According to ωB97M-V//ωB97X-D3(BJ), the gas-phase dissociation NbCl5(NCMe)⁻ (in loosely held pieces) → NbCl4(NCMe)⁻ (rearranged) + Cl (NCMe: acetonitrile) (remark: not checked against measurements; a ground state's spin is unsure; the ion may have a lower form) has a dissociation energy at 0 K of 3.38 eV.

At the ωB97M-V//ωB97X-D3(BJ) level, the gas-phase dissociation Mg(NH2)(NHtBu)⁺ → Mg(NHtBu) + NH2⁺ (remark: not checked against measurements) shows a dissociation energy at 0 K of 7.29 eV.